DFT results

Sr₅PbSe₆ in C2/m; r2SCAN+rVV10; volume: 30 Å³/atom
Ba3SrCl8 in I4/mmm; r2SCAN+rVV10; volume: 31 Å³/atom